First-principles data

SnFBr2⁻ formation by electron attachment to gas-phase SnFBr3 with loss of a neutral bromine atom by ωB97M-V//ωB97X-D3(BJ) (remark: not checked against measurements) -> thermochemical threshold energy at 0 K -1.13 eV
gas-phase EI fragmentation pathway MoHCl4 + e⁻ → MoCl4 + H⁺ + 2e⁻ by ωB97M-V//ωB97X-D3(BJ) (remark: not checked against measurements) -> thermochemical threshold energy at 0 K 14.69 eV
electron ionization of gaseous W(CO)3(NH3) with neutral loss of W(CO)3 to leave NH3⁺ and 2 free electrons by r2SCAN-D4//ωB97X-D3(BJ) (remark: not checked against measurements) -> thermochemical threshold energy at 0 K 11.55 eV
TiH2⁻ formation by electron attachment to gas-phase TiH3 with loss of a neutral hydrogen atom by CCSD(T)//ωB97X-D3(BJ) (remark: not checked against measurements; a ground state's spin is unsure) -> thermochemical threshold energy at 0 K 2.05 eV
gas-phase EI fragmentation pathway IrOF2 + e⁻ → IrF2 + O⁺ + 2e⁻ by PBE0-D3(BJ)//ωB97X-D3(BJ) (remark: not checked against measurements; includes a large, rough spin-orbit shift) -> thermochemical threshold energy at 0 K 17.94 eV
gas-phase dissociative electron attachment e⁻ + SnCl3(OtBu) → SnCl3 + OtBu⁻ by r2SCAN-D4//ωB97X-D3(BJ) (remark: not checked against measurements) -> thermochemical threshold energy at 0 K 1.23 eV
gas-phase dissociative ionization e⁻ + InH(NMe3) → InH⁺ + NMe3 + 2 e⁻ by ωB97M-V//ωB97X-D3(BJ) (remark: not checked against measurements) -> thermochemical threshold energy at 0 K 8.54 eV
the gas-phase dissociative ionization e⁻ + C3F6 → C2F3⁺ + CF3 + 2 e⁻, parent molecule: hexafluoropropene by PBE0-D3(BJ)//ωB97X-D3(BJ) (remark: a ground state's spin is unsure) -> thermochemical threshold energy at 0 K 14.34 eV
RuI2⁻ formation by electron attachment to gas-phase RuOI2 with loss of a neutral oxygen atom by ωB97M-V//ωB97X-D3(BJ) (remark: not checked against measurements; unsure, as CCSD(T) disagrees; a ground state's spin is unsure) -> thermochemical threshold energy at 0 K 1.03 eV
gas-phase dissociative ionization e⁻ + As(tBu)Cl2 → AsCl2⁺ + tBu + 2 e⁻ by B2GP-PLYP-D3(BJ)//ωB97X-D3(BJ) (remark: not checked against measurements) -> thermochemical threshold energy at 0 K 11.09 eV
gas-phase dissociative electron attachment e⁻ + AlH2(NHtBu) → AlH(NHtBu)⁻ + H by CCSD(T)//ωB97X-D3(BJ) (remark: not checked against measurements) -> thermochemical threshold energy at 0 K 2.55 eV
gas-phase dissociative electron attachment e⁻ + nPrOH → nPr⁻ + OH, parent molecule: 1-propanol by B2GP-PLYP-D3(BJ)//ωB97X-D3(BJ) (remark: not checked against measurements) -> thermochemical threshold energy at 0 K 4.02 eV
CHF2CHF⁺ + F + 2e⁻ channel in electron ionization of gaseous CHF2CHF2, parent molecule: 1,1,2,2-tetrafluoroethane by ωB97M-V//ωB97X-D3(BJ) -> thermochemical threshold energy at 0 K 14.26 eV
IrF⁻ formation by electron attachment to gas-phase IrF2 with loss of a neutral fluorine atom by PBE0-D3(BJ)//ωB97X-D3(BJ) (remark: not checked against measurements) -> thermochemical threshold energy at 0 K 3.14 eV
the gas-phase ion-pair formation e⁻ + SnHI3 → SnHI2⁺ + I⁻ + e⁻ by PBE0-D3(BJ)//ωB97X-D3(BJ) (remark: not checked against measurements) -> thermochemical threshold energy at 0 K 7.11 eV
Co⁺ + NH2⁻ ion-pair channel in electron collisions with gas-phase Co(NH2) by B2GP-PLYP-D3(BJ)//ωB97X-D3(BJ) (remark: not checked against measurements) -> thermochemical threshold energy at 0 K 9.08 eV
the gas-phase dissociative ionization e⁻ + GeMe2F → GeMe2⁺ + F + 2 e⁻ by CCSD(T)//ωB97X-D3(BJ) (remark: not checked against measurements) -> thermochemical threshold energy at 0 K 12.31 eV
dissociative (e,2e) reaction of gas-phase CuI yielding Cu⁺ and atomic I by r2SCAN-D4//ωB97X-D3(BJ) (remark: not checked against measurements; includes a large, rough spin-orbit shift) -> thermochemical threshold energy at 0 K 11.12 eV
the gas-phase dissociative electron attachment e⁻ + P(tBu)Cl2 → P(tBu)Cl + Cl⁻ by CCSD(T)//ωB97X-D3(BJ) (remark: not checked against measurements) -> thermochemical threshold energy at 0 K -0.08 eV
gas-phase ion-pair formation e⁻ + TeCl(NHMe) → TeCl⁻ + NHMe⁺ (rearranged) + e⁻ by ωB97M-V//ωB97X-D3(BJ) (remark: not checked against measurements) -> thermochemical threshold energy at 0 K 5.78 eV
gas-phase dissociative ionization e⁻ + Hf(NMe2)2(OiPr) → Hf(NMe2)2⁺ + OiPr + 2 e⁻ by ωB97M-V//ωB97X-D3(BJ) (remark: not checked against measurements) -> thermochemical threshold energy at 0 K 10.82 eV
loss of Cl⁻ from SnCl3(NC4H8) on gas-phase electron attachment to leave neutral SnCl2(NC4H8), ligand: pyrrolidino by B2GP-PLYP-D3(BJ)//ωB97X-D3(BJ) (remark: not checked against measurements) -> thermochemical threshold energy at 0 K -0.39 eV
gas-phase dissociative ionization e⁻ + MeNH2 → CH3⁺ + NH2 + 2 e⁻, parent molecule: methylamine by r2SCAN-D4//ωB97X-D3(BJ) -> thermochemical threshold energy at 0 K 13.38 eV
gas-phase ion-pair formation e⁻ + Ti(OEt) → Ti⁺ + OEt⁻ + e⁻ by B2GP-PLYP-D3(BJ)//ωB97X-D3(BJ) (remark: not checked against measurements; a ground state's spin is unsure) -> thermochemical threshold energy at 0 K 9.04 eV